1. tetragonal K3ZnGa8 (I-4m2): PBEsol density ρ 4.41 g/cm^3, total density of states (TDOS) at EF 0.22 per eV per atom
2. BaSiC (P4/nmm): r²SCAN+rVV10 density ρ 3.67 g/cm^3, formation energy ΔEcp relative to the most competing phases 740 meV/atom, E_coh 4.58 eV/atom